Simulation summary

When a loss peak (mostly the O-H stretch of OH bonded to Hf; the lower in wavenumber of 2 such) in the infrared difference spectrum (after less before, reacting groups only, field normal to the surface, 20 cm-1 line width) of the step Hf-O-H* + GaMe3 → Hf-O-GaMe2* + CH4 (earlier: HfCl4 binds at O-H and loses Cl as HCl, then H2O replaces the grafted group's Cl with OH, releasing HCl (three times)) on OH-terminated α-cristobalite SiO2(101) with 4.9 single Si-OH groups per nm² (1.6 nm² surface cell) is calculated with r2SCAN+rVV10 (remark: such values missed their lab check in r2SCAN+rVV10; the product may have lower forms), the harmonic frequency ω is 3807 cm^-1.
When an In atom (neighbours O at 2.14, 2.15, 2.16, 2.18 and 2.34 Å; H at 1.96 Å; nearest metal In at 3.25 Å; 1.96 Å from the defect) at an O vacancy holding two H (charge +2; as one H on metal and a hydroxyl; the missing O was bonded to 4 In; nearest metals In at 2.1 Å, In at 2.1 Å, In at 2.4 Å, In at 2.6 Å and In at 3.5 Å) in non-crystalline In2O3 is calculated with HSE06 ΔSCF on r2SCAN geometries (remark: not checked against measurements; a learned potential made the glass; without the cell's charged background, about 0.2 eV higher per unit of positive charge), the XPS chemical shift ΔE_b of the In 3d level relative to its mean in the defect-free film is 0.27 eV.
When ZnSe:Cl (F-43m, N_Cl = 3.4×10²⁰ cm⁻³, 1.56% of Se sites) (regularly spaced neutral dopants, constrained to the pristine r2SCAN cell, no SO coupling) is calculated with LAK on r2SCAN geometries (remark: not checked against measurements), the rms electron–impurity matrix element times supercell volume at momentum transfer 0.48 Å⁻¹, 0.94 eV from the band edge is 150 eV Å³.
When the second transition state for Si-N bond cleavage in the silicon nitride cluster model Si(NHSiH3)3-NH2 by NH3 in water (3 further explicit waters, etchant at 1 mol/L, associative path; at this point: H transfer) is calculated with B3LYP-D4/C-PCM, the Si-N bond distance (bond to the leaving group) is 1.906 Å and the imaginary frequency magnitude is 908 cm^-1.
We ran DFT (r2SCAN) on a metal with a share of the trapped electrons at an O vacancy holding one H (charge -1; with two electrons trapped on metals) in In-Ga-O in the amorphous phase (In:Ga at. ratio 2:1) (remark: such values missed their lab check; a learned potential made the glass; most sites may ionize in a larger cell; some sites aren't minima in HSE06; some sites include a lasting rearrangement of the glass; most sites are probably less stable than at charge +1) and found that its ⁷¹Ga nuclear quadrupole coupling constant C_Q (mean absolute value, 16 sites with Ga in that position) is 17.4 MHz, its absolute ⁷¹Ga C_Q (lowest of 16 sites where that metal is Ga) is 8.4 MHz, its ⁷¹Ga QCC magnitude (C_Q), max. of 16 sites where the metal is Ga is 29.9 MHz, its 1σ dispersion of the absolute quadrupole coupling constant C_Q of gallium-71 over 16 sites occupied by gallium is 5.6 MHz, its ⁷¹Ga mean absolute C_Q over 11 sites bonded to 3 O is 18.2 MHz and its ⁷¹Ga mean absolute C_Q over 4 sites bonded to 4 O is 16.6 MHz.
We ran PBEsol on HSE06 geometries on Tc on Hf's site in monoclinic HfO2 [P21/c] (charge +2, spin 1/2, about C1 symmetry, nucleus: Tc with 7 O at 1.82 to 2.27 Å, part of the defect and with the most spin) (remark: not checked against measurements) and found that its ⁹⁹Tc nuclear quadrupole coupling constant (NQCC), eQV_zz/h is 57.9 MHz.
We ran r2SCAN+rVV10//rev-vdW-DF2 on an adlayer of CH3CH(CH2)CH3 on Al-terminated Ni2Al3(10-11) (1.21 nm² cell) (remark: not checked against measurements) and found that its ΔE_f per adsorbate at 0.8 nm^-2 vs. CH4(g) and H2(g), mean is 1.81 eV, its ΔE_f per adsorbate at 1.7 nm^-2 vs. CH4(g) and H2(g), mean is 1.80 eV, its ΔE_f per adsorbate at 2.5 nm^-2 vs. CH4(g) and H2(g), mean is 1.84 eV, its ΔE_f per adsorbate at 3.3 nm^-2 vs. CH4(g) and H2(g), mean is 1.87 eV, its ΔE_f per adsorbate at 4.1 nm^-2 vs. CH4(g) and H2(g), mean is 1.96 eV and its ΔE_f per adsorbate at 5.0 nm^-2 vs. CH4(g) and H2(g), mean is 2.28 eV.
We ran harmonic transition-state theory on RPBE//rev-vdW-DF2 on the breakup of surface-bound Mo(C6H6)(CO)3 into adsorbed Mo(C6H6)(CO)2 and CO fragments on the (110) face of molybdenum already carrying 1.7 C6H6 per square nanometer (supercell area of 1.75 nm²) (remark: the barrier may be too high, as the path starts above the reactants' lowest state; may be too fast, as any rise to the separated fragments isn't counted) and found that its log10 k_fwd (s⁻¹) at 200 °C is 4.7, its log10 k_fwd (s⁻¹) at 300 °C is 6.1, its log10 k_fwd (s⁻¹) at 400 °C is 7.1 and its log10(reaction probability per collision from the gas) at 300 °C, site blocking by the layer ignored is 0.0.
When a Ga atom (with a share of the trapped electrons; neighbours O at 1.86, 1.87 and 1.89 Å; nearest metal In at 2.54 Å; 3.36 Å from the defect) at interstitial H (charge -1; as a hydroxyl; nearest metals Ga at 2.4 Å, Ga at 2.7 Å, Ga at 2.7 Å, In at 2.7 Å and In at 2.8 Å) in amorphous In-Ga-Zn oxide (In:Ga:Zn = 1:3:2) is calculated with HSE06 ΔSCF on r2SCAN geometries (remark: not checked against measurements; a learned potential made the glass; metals trap two of the electrons, and in HSE06 such forms are almost never as stable as charge +1; without the cell's charged background, about 0.2 eV higher per unit of positive charge), the XPS chemical shift ΔE_b of the Ga 2p level relative to its mean in the defect-free film is -0.38 eV.
We ran rev-vdW-DF2//r2SCAN+rVV10 on the removal of one surface atom as PdCl2(g) on Cl-covered Pd(111) at a coverage of 5.1 Cl atoms/nm², starting from the clean surface (0.79 nm² supercell) (remark: not checked against measurements; an upper bound; its electronic state is in doubt; r2SCAN+rVV10's magnetism here may be an artefact) and found that its energy of removal at the most favourable site found, using surface ligands where any are needed is 5.26 eV.
When the etch step *Al + *OH + HF(g) → *Al-F + H2O(g) (HF turning OH into H2O; once the site has reacted with 1 HF) on clean α-Al2O3(1-102) surface (cell area 1.22 nm²) is calculated with RPBE//r2SCAN+rVV10 (remark: not checked against measurements; a better way to the gas may need less), the desorption energy E_des of the volatile product is 1.33 eV.
We ran DFT (r2SCAN) on sodium on the gallium sublattice at a threading edge dislocation with b = 1/3⟨11-20⟩ in GaN (gallium mononitride) [P63mc] (Burgers vector 1/3⟨11-20⟩, line along [0001], glide plane (1-100), core structure: 5/7 ring, one defect per 10.4 Å of line) (remark: not checked against measurements) and found that its charge transition level ε(+1/0) at the dislocation core, relative to the bulk VBM is 1.25 eV, its charge transition level ε(0/-2) at the dislocation core, relative to the bulk VBM is 1.38 eV, its charge transition level ε(+1/0) in the bulk, relative to the VBM is 0.12 eV, its charge transition level ε(0/-1) in the bulk, relative to the VBM is 0.51 eV and its charge transition level ε(-1/-2) in the bulk, relative to the VBM is 0.82 eV.
When the band of the antisymmetric Si-Cl stretch of Cl bonded to Si (3 modes per cell) at the reacting site before the step O-Si(SiCl3)Cl2* + H2O → O-Si(SiCl3)Cl(OH)* + HCl (earlier: Si2Cl6 binds at O-H and loses Cl as HCl; SiCl3 = trichlorosilyl) on amorphous InGaZnO4 surface model (OH coverage = 6.9 nm⁻²) (1.2 nm² surface cell) is calculated with DFT-PBEsol (remark: not checked against measurements; one small patch, and a learned potential made the glass), the I_IR per cell (E ⊥ surface) is 120 km/mol.
We ran RPBE//rev-vdW-DF2 on Rh(cyclo-C(CHCH3)CHCHCHCH)* → Rh* + cyclo-C(CHCH3)CHCHCHCH* on Rh(100) (remark: an adsorbate's ring lies on the surface, and has nearly left its metal; DFT didn't follow the whole path) and found that its energy barrier for the surface reaction from the adsorbed initial state is 0.74 eV.
When a shorted thin-film capacitor of wurtzite-structured Al0.86B0.14N(0001) with Ti-terminated TiN(111) as top and bottom electrodes (8 cation monolayers, zigzag-chain minority-cation order, rs-TiN epitaxially strained to the film, single-domain state) is calculated with RPBE on r2SCAN+rVV10 geometries (remark: the same calculation in r2SCAN+rVV10 missed its lab check; an interface reacted; includes any change in the interface's bonding), the Φ_n(P away from electrode) − Φ_n(P toward electrode) is -0.43 eV.
We ran DFT (r2SCAN) on Ag diffusion along the coincidence interface between Cu (111) and the Ta-terminated (0001) face of WC-type TaN (commensurate 4:3 interface supercell, rotated 30°, TaN strained -0.6%/-0.6%) (remark: this method missed its lab check; an idealized interface) and found that its activation enthalpy of diffusion in the [-101] direction, including any defect formation enthalpy is 1.11 eV, its activation enthalpy of diffusion in the [1-21] direction, including any defect formation enthalpy is 1.11 eV, its change in diffusion activation energy from bulk to boundary (direction of lowest activation energy) is -0.69 eV and its ΔQ + E_seg for the direction of lowest activation energy, with ΔQ = Q_gb − Q_bulk is -0.71 eV.
When interstitial tantalum (Ta_i) in Al7BN8 [Cm] (alloy with ordered site occupancies) is calculated with DFT (r2SCAN) (remark: the spin is unsure; a lower state may be missing), the unpaired electron count at charge +5 is 0.0, the unpaired electron count at charge 0 is 1, the unpaired electron count at charge -1 is 0.0, the unpaired electron count at charge -2 is 1, the local magnetic moment on the Ta atom in charge state 0, within its PAW sphere is 0.29 Bohr magnetons and the local magnetic moment on the Ta atom in charge state -2, within its PAW sphere is 0.23 Bohr magnetons.
We ran DD-r2SCAN on a pair made of a hafnium-for-yttrium substitution and interstitial hydrogen (Hf_Y–H_i) in cubic yttrium sesquioxide (most favourable atomic arrangement for each defect charge) (remark: the pair may not be bound; its two charges lie on unlike sites or axes; not checked against measurements) and found that its E(+2/0) - E_VBM is 3.81 eV, its pressure coefficient of the (+2/0) charge transition level with respect to the valence band edge is -5 meV/GPa and its d[E_C − ε(+2/0)]/dP is 34 meV/GPa.
When SiCl4 adsorbed on Co/Si-terminated CoSi(100) precovered with 13.7 Si per nm² (1.17 nm² cell) is calculated with rev-vdW-DF2 (remark: this method missed its lab check on clean surfaces), the adsorption energy ΔE_ads (exothermic negative) is -0.44 eV.
We ran rev-vdW-DF2 on an ordered monolayer of the phosphonic acid C4H11O3P (R-PO(OH)2 → RPO3H* + H*, R = butyl, H* on a surface anion) on bare RuO2(110) surface (remark: this kind of calculation missed its lab check; r2SCAN+rVV10's magnetism here may be an artefact; at one density or more, not every molecule is bonded to the surface; at one density or more, a proton has passed between the heads, so the equation gives their average form; at one density or more, without spin, though the layer may be magnetic) and found that its grafting density σ with minimum energy per molecule (σ = 2.55, 3.4 or 5.1) is 2.55 molecules/nm².
We ran TASK on near-interface F interstitial in Si4O5N2/Si(001) (0.6 Å from interface 2 in a-Si4O5N2, bonded to 1 Si for q = +1 and to 1 Si for q = -1) (remark: one site in one model; shallow levels aren't counted; includes a wider rearrangement of the stack; its rebonding leaves an atom further out short of a bond) and found that its equilibrium charge state at E_F = E_VBM of Si is 1 e and its thermodynamically stable charge state for E_F at the Si CBM is 0.00 e.
When a C atom (bonded to 3 H and Si, and to Ta of the surface) of intact adsorbed SiMe3(NHSiMe3) on clean (110) surface of tantalum (adsorbate coverage of 0.81 per nm²) is calculated with r2SCAN ΔSCF on r2SCAN+rVV10 geometries (remark: not checked against measurements), the core-level C 1s binding-energy shift (relative to C bonded to 3 H and Si in gaseous SiMe3(NHSiMe3), after adding the adsorbate-free surface's work function) is -0.66 eV, the initial-state part of the C 1s shift (relative to C bonded to 3 H and Si in gaseous SiMe3(NHSiMe3), after adding the adsorbate-free surface's work function) is 2.18 eV and the final-state (screening) part of the C 1s shift (relative to C bonded to 3 H and Si in gaseous SiMe3(NHSiMe3), after adding the adsorbate-free surface's work function) is -2.84 eV.
When a pair made of a fluorine-for-oxygen substitution and a nitrogen-for-oxygen substitution (F_O–N_O) in rutile tin(IV) oxide (charge +1, spin 1/2, about C2v symmetry, nucleus: O with 3 Sn at 2.05 to 2.07 Å, 3.43 Å from the atom with the most spin, mean of 2 alike) is calculated with hybrid DFT (HSE06), the ¹⁷O principal hyperfine coupling constant (smallest in magnitude) is 0.89 MHz, the intermediate-magnitude principal value of the ¹⁷O hyperfine tensor is 0.96 MHz, the largest-magnitude principal value of the ¹⁷O hyperfine tensor is -1.47 MHz and the core spin-polarisation contribution to A_iso(¹⁷O) is 0.43 MHz.
We ran r2SCAN+rVV10//rev-vdW-DF2 on AlH2(dmap) adsorbed on Al/Cu-terminated η2-CuAl(001) (axes b < c < a) (dmap: 1-dimethylamino-2-propoxide) (remark: the same calculation in rev-vdW-DF2 missed its lab check on binding energies) and found that its ΔG of adsorption at 200 °C and a pressure of 10 Pa, harmonic adsorbate model is -1.52 eV, its ΔG of adsorption at 300 °C and a pressure of 10 Pa, harmonic adsorbate model is -1.22 eV and its ΔG of adsorption at 400 °C and a pressure of 10 Pa, harmonic adsorbate model is -0.92 eV.